[r2SCAN on r2SCAN+rVV10 geometries] amorphous SiO2 of ordinary density, built by bond switching, one HCl molecule (remark: not checked against measurements; the glass is a bond-switching model; in some cells the gas only turns or shifts at the saddle, or the top is approximate, as no saddle converged): median E_a for permeation (highest transition state on the easiest route through the glass vs. the free gas, n = 5 cells) = 1.29 eV, median E_a for diffusion (highest transition state on the easiest route through the glass vs. the most stable site, n = 5 cells) = 1.40 eV
[PBE0-D3(BJ)//ωB97X-D3(BJ)] product complex of the gas-phase ligand exchange Sc(N(CH3)2)3 + Si2H6 → ScH(N(CH3)2)2 + CH3N(CH3)SiH2SiH3, spin multiplicity 1 (remark: not checked against measurements): ΔH_298 with respect to the isolated reactants = -60.3 kJ mol⁻¹
[B3LYP-D4/C-PCM with 12 explicit outer waters] [Sn(C2H8N2)(OH)]⁺ in aqueous solution, trigonal pyramidal, singlet, ligand bound by 2 amine N; ligand, in any protonation state: ethylenediamine: average Sn–N(amino) bond distance = 2.353 angstrom, mean tin–oxygen distance for coordinated OH⁻ = 2.107 angstrom, count of donated hydrogen bonds to outer-sphere water = 4, number of hydrogen bonds accepted from outer-sphere water molecules = 2
[r2SCAN+rVV10] clean RuO2(110), etch step *Ru + *OH + HBr(g) → *Ru-Br + H2O(g) (HBr turning OH into H2O; once the site has reacted with 1 HBr), in-plane supercell area: 1.18 nm2 (remark: not checked against measurements; no saddle was found; r2SCAN+rVV10's magnetism here may be an artefact): ΔE‡ relative to the initial state = 0.00 eV
[harmonic transition-state theory on RPBE//rev-vdW-DF2] SiH2I2* → SiHI2* + H* step on Si-terminated CoSi2(111) at an N,N'-diisopropylacetamidinate (iPr-amd) precoverage of 1.3 nm⁻², 1.49 nm² cell, iPr-amd: N,N'-diisopropylacetamidinate (remark: the barrier may be too low, as DFT didn't follow the whole path; the reactant is unbound in this method, so this means little): log10(k_f/s⁻¹) at 200 °C = -1.7, log10(k_f/s⁻¹) at 300 °C = 0.9, log10(k_f/s⁻¹) at 400 °C = 2.7
[binary-encounter-Bethe (BEB) theory on G0W0 levels//ωB97X-D3(BJ)] gaseous MoCp(allyl), name: (allyl)(cyclopentadienyl)molybdenum (remark: not checked against measurements; a ground state's spin is unsure): maximum of the total ionization cross section σ_ion(E) for electron collisions = 28.3 Å², electron kinetic energy at the ionisation cross-section peak (E_peak) = 68 eV
[RPBE] Ni at the Σ19 (331)[1-10] symmetric tilt grain boundary in fcc Cu, 0.9 solute atoms per nm² (remark: the same calculation in r2SCAN missed its lab check; the solute's site lies off the boundary plane): ΔE_seg of the lowest-energy segregation site vs. the most stable bulk Cu site (negative = favourable) = -0.04 eV
[TASK on r2SCAN geometries] GaAlAs2:Zn (P-4m2, [Zn] = 3.4×10²⁰ cm⁻³, 3.12% of Ga sites), non-SOC calculation, ordered alloy host at its undoped r2SCAN lattice constants, periodic neutral impurity array (remark: the same calculation in HSE06 missed its lab check): m*_h,opt = 0.481 m_0, ħω_p = 0.990 eV
[HSE06 ΔSCF on r2SCAN+rVV10 geometries] bare GaN(10-10), surface Ga atom (bonded to 3 N, and to C of the adsorbate; 0.2 Å above the adsorbate-free surface's top heavy atom) beside reacted Pt(MeCp)Me3 (split into C8H13Pt (on Ga and N) and CH3 (on Ga)), coverage 1.01 per nm² (remark: its lab check passed, but had no case like this; other products may be lower): XPS chemical shift of Ga 2p3/2 from the substrate component = -0.05 eV
[DD-RSH-CAM] B-niobia (C2/c), Ru atom occupying a Nb lattice site (Ru(Nb)) (remark: less sure for a partly filled d or f shell): E_c − ε(−3/−2) = 0.66 eV
[r2SCAN] Sb at the Cu(111)/TiN(111) coincidence interface with Ti-terminated TiN, interfacial solute density of one atom per 0.66 nm², 4:3 surface cells in coincidence at 30°, TiN side strained by -2.4% and -2.4% (remark: not checked against measurements; an idealized interface, with no sites tried inside the TiN): impurity segregation energy from substitutional solution in bulk copper, energetically most favourable site (negative if bound) = -0.52 eV
[LAK on r2SCAN geometries] amorphous indium gallium zinc oxide with an atomic ratio of In:Ga:Zn = 3:1:1, O atom (bonded to 1 In and 2 Ga; 2.61 Å from the defect) at interstitial H (charge +1; as a hydroxyl; nearest metals In at 2.4 Å, Zn at 2.6 Å, In at 2.6 Å, In at 2.9 Å and Ga at 3.0 Å) (remark: such values missed their lab check; a learned potential made the glass): electric quadrupole coupling constant C_Q of the O-17 nucleus = 4.67 MHz
[r2SCAN] 4H-SiC (P63mc), Mg on Si's site next to Ti on Si's site, 4H polytype, charge -2, C1 symmetry, atom: the defect's Mg, with 4 C as neighbours: highest local vibrational mode (LVM) frequency with only this atom allowed to move = 411 cm-1, Einstein-oscillator wavenumber ν̃_E for one atom vibrating along its second-stiffest axis in an otherwise rigid lattice = 402 cm-1, ν̃_E (softest axis, all other atoms fixed) = 387 cm-1
[r2SCAN] polar o-HfO2 with 18.8% of the cations replaced by Pr and 4.69% of the O sites left vacant as compensation, cell and ions relaxed to zero stress, single Hf26Pr6O61 SQS cell, single-domain state, 1 along the long axis, 3 along P measured from the fluorite phase (remark: not checked against measurements; the polar phase is strongly distorted): elastic stiffness constant C44 = 76 GPa, elastic stiffness constant C55 = 67 GPa, elastic stiffness constant C66 = 88 GPa
[PBEsol on r2SCAN geometries] niobium diboride (P6/mmm), vacancy-mediated migration of Sc, substituting for Nb, as a complex with a vacant Nb site (remark: not checked against measurements): solute–vacancy binding enthalpy at 0 K (positive when the pair is bound) = 0.02 eV
[r2SCAN] vanadium aluminum carbide (P6_3/mmc), vacancy-mediated migration of Ca, substituting for Al, as a complex with a vacant Al site (remark: not checked against measurements): solute–vacancy binding enthalpy at 0 K (positive when the pair is bound) = 0.15 eV
[harmonic transition-state theory on optB88-vdW//rev-vdW-DF2] reaction NiCp(NO)* → Ni(NO)* + (Cp)* on Al/Ni-terminated NiAl(110) precovered with 10.7 H per nm², periodic surface cell of 0.94 square nanometres (remark: the same calculation in rev-vdW-DF2 missed its lab check on clean surfaces' barriers; the barrier may be too high, as the path starts above the reactants' lowest state; the saddle has no imaginary mode on a rigid slab; the layer rearranges into a higher form than its reference, and a lower one may exist; may be too fast, as any rise to the separated fragments isn't counted): log10(s_r) at 300 °C, with s_r the reactive sticking coefficient without blocking by the layer = -15.4
[LC-ωPBE-D3(BJ)/SMD//B3LYP-D4 with no outer waters and a literature proton hydration energy] formation of neutral [Au(C3H2O4)(OH)(H2O)] plus H2O and H⁺ from the [Au(C3H3O4)(OH)(H2O)2]⁺ cation in water, ligand, in any protonation state: malonate (remark: the same calculation in ωB97M-V/SMD missed its lab check; the method's mean absolute error on like measurements is 4.1 log units): pKa value at 25 °C = -6.5
[rev-vdW-DF2] reaction Rh(hfac)(CO)2* + H* → Rh(CO)2* + Hhfac* on Rh(111) precovered with 7.6 H per nm², 1.57 nm² cell, Hhfac: hexafluoroacetylacetone (enol), hfac: hexafluoroacetylacetonate (remark: the barrier may be too low, as DFT didn't follow the whole path; DFT didn't follow the whole path): r(Rh···O) of the scissile bond in the transition structure = 3.24 angstrom, O–H distance in the transition state, forming bond = 0.99 angstrom, abs(ν_imag) at the TS, rigid slab = 43 cm-1, total net Bader charge of the adsorbed species in the TS geometry = -0.78 e, ZPE correction to the forward barrier = 0.11 eV
[r2SCAN+rVV10] tetragonal (P42/nmc) Hf0.5Zr0.5O2 with Mg on 6.25% of the cation sites and W on 6.25% of the cation sites, stress-free, one quasi-random Hf14Zr14Mg2W2O64 cell (remark: the tetragonal cell is distorted, and is tetragonal only on average): mass density = 8.072 g/cm³, ω_eff of the polar phonons = 215 cm-1
[harmonic transition-state theory on optB88-vdW//rev-vdW-DF2] (CH3)2NNH2* dissociation to CH3N(CH2)NH2* + H* on (CH3)3CN/Mo(110) with 2.9 (CH3)3CN species/nm², periodic surface cell of 1.75 square nanometres (remark: the same calculation in rev-vdW-DF2 missed its lab check on clean surfaces' barriers; any barrier to entering the layer is left out; may be too fast, as any rise to the separated fragments isn't counted): log10(s_r) at 300 °C, with s_r the reactive sticking coefficient without blocking by the layer = -4.3
[r2SCAN+rVV10] single V atom adsorbed on Hf(0001) (remark: this method missed its lab check on barriers; the slab's magnetism may be an artefact): surface migration energy by the hopping mechanism, easiest direction = 0.096 eV
[HSE06 on r2SCAN geometries] amorphous indium gallium zinc oxide with an atomic ratio of In:Ga:Zn = 4:2:3, In atom (bonded to 5 O; 3.05 Å from the defect) at an O vacancy holding one H (charge -1; as H on metal; the missing O was bonded to 1 In, 1 Ga and 2 Zn; nearest metals Zn at 1.6 Å, Ga at 1.7 Å, Zn at 2.0 Å, In at 2.6 Å and Zn at 3.2 Å) (remark: such values missed their lab check, which had only other elements; a learned potential made the glass; it may ionize in a larger cell; metals trap two of the electrons, and in HSE06 such forms are almost never as stable as charge +1): ¹¹⁵In nuclear quadrupole coupling constant (C_Q) = 214 MHz
[HSE06] F on O's site in amorphous Ga-Zn oxide (Ga:Zn = 1:5), mean over sites (remark: a learned potential made the glass; not checked against measurements): Fermi level, counted upwards from the conduction band minimum, at which the ion takes two electrons and parts into a neutral O vacancy and a distant ion (charge +1) = 0.23 eV
[ωB97M-V//ωB97X-D3(BJ)] the gas-phase dissociation SbH2(OSiMe3)⁻ → SbH(OSiMe3)⁻ + H (remark: not checked against measurements): D(0 K) = 1.64 eV
[r2SCAN] BP (F-43m) with Te on 6.25% of the P sites (2.7×10²¹ cm⁻³), periodic array of neutral dopants, at the undoped r2SCAN lattice, site symmetry -43m (remark: not checked against measurements): average first-shell distance around tellurium = 2.178 angstrom, Te off-centering distance = 0.00 angstrom, average first-nearest-neighbor (1NN) distance at the host site prior to substitution = 1.964 angstrom
[PBEsol ΔSCF on HSE06 geometries] a-SiO2/a-InGaZnO4 stack (model 2), Zn atom (bonded to 4 O at 1.84 to 2.14 Å; 3.5 Å from the defect's centre; 1.6 Å into the amorphous InGaZnO4 from the interface) at an O vacancy with added H (charge +1; 0.1 Å into the amorphous SiO2 from the interface) in a stack (remark: atoms' shifts narrowly missed their lab check; one small model of the interface; includes a wider rearrangement of the stack): Zn 2p binding energy shift with respect to the same atom without the defect = 0.42 eV, initial-state term of ΔE_B(Zn 2p) relative to the same atom in the defect-free model = 0.67 eV, final-state (screening) contribution to the Zn 2p binding energy shift relative to the same atom in the defect-free structure = -0.25 eV
[r2SCAN+rVV10] polar orthorhombic (Pca21) Hf0.5Zr0.5O2 with Gd on 6.25% of the cation sites, Si on 3.12% of the cation sites and compensating vacancies on 1.56% of the O sites, stress-free, one quasi-random Zr15Hf14Gd2SiO63 cell: mass density = 7.991 g/cm³, ω_eff of the polar phonons = 290 cm-1
[r2SCAN] amorphous In-Ga-Zn oxide (In:Ga:Zn = 3:2:1), Ga atom (bonded to 4 O; 3.93 Å from the defect) at interstitial H (charge -1; as a hydroxyl; nearest metals Ga at 2.3 Å, Zn at 2.6 Å, In at 2.7 Å, Ga at 2.7 Å and Ga at 3.0 Å) (remark: not checked against measurements; a learned potential made the glass; it may ionize in a larger cell; metals trap two of the electrons, and in HSE06 such forms are almost never as stable as charge +1; without the cell's charged background, about 0.2 eV higher per unit of positive charge; with the core hole its sign may differ): ΔE_B(Ga 1s, initial state) with respect to the pristine-film Ga average = 0.21 eV, change in the atom's initial-state Ga 1s binding energy on introducing the defect = 0.04 eV
[optB88-vdW on rev-vdW-DF2 geometries] pristine Al(111), ordered monolayer of the phosphonic acid C4H11O3P (R-PO(OH)2 → RPO3H* + ½ H2, R = butyl), grafting density 4.15 molecules/nm², 2 per simulation cell (remark: not checked against measurements; noisy by about 0.05 eV): surface work function prior to functionalisation = 4.21 eV
[rev-vdW-DF2//r2SCAN+rVV10] β-Si3N4(0001) with surface group densities of 6.0 nm⁻² for NH2 and 6.0 nm⁻² for NH, etch step (*N)2(*NH)SnF + HF(g) + H2O(g) → (*N)2SnF2···*NH2 + H2O(g) (HF adding across the Sn-N back bond (to *NH), with H2O as the proton's relay; Sn in place of the reacting Si atom), lateral cell size: 1.50 nm² (remark: r2SCAN+rVV10 missed its lab check on barriers; a lower path may exist): activation energy from the adsorbed state = 1.12 eV
[HSE06] sapphire (aluminium oxide), Mg atom occupying an Al lattice site neighboring the Cu interstitial (Mg(Al)–Cu(i)), charge -1, spin 1/2, about C3 symmetry, nucleus: O with 3 Al at 1.79 to 1.85 Å and 1 Mg at 2.20 Å, 1.79 Å from the atom with the most spin, mean of 3 alike (remark: this charge is never the stable one): isotropic part of the ¹⁷O hyperfine tensor = -30.9 MHz, ¹⁷O anisotropic hfi parameter (A∥ − a)/2 = -2.68 MHz, ¹⁷O quadrupole coupling constant = 2.84 MHz, EFG asymmetry parameter η = 0.63, net spin within the atom's Voronoi cell = 0.018 electrons, s-projected spin magnetization within the atom's PAW sphere = 0.003 electrons